| Crystal | Symmetry | Method | γ_surf [J m⁻²] |
|---|---|---|---|
| ThAuAl₂(010) | Cmcm | r2SCAN | 1.65 |